AM05+U gives WTeCrMoO12 (P4, no. 75) (remark: doubtful: it includes the strain energy of another functional's geometry) an E_mix (ref. WTeMo2O12 and WTeCr2O12, both P4) of 27.96 meV atom⁻¹.